formula; system; method; remark; n-type SBH difference between polarization states (away from minus toward the electrode) [eV]
ferroelectric o-phase (Pca21) Hf0.5Zr0.5O2 (001) layer between two grounded Rh (111) contacts; thickness = 8 cation planes, ordered alloy configuration, misfit strain applied to the fcc Rh electrodes, abrupt interfaces and a single domain assumed, polarization w.r.t. nonpolar cubic fluorite; PBEsol with a finer k-mesh on r2SCAN+rVV10 geometries; "the same calculation in r2SCAN+rVV10 missed its lab check; the electrode is strained by up to 5.4%; includes any change in the interface's bonding"; -0.54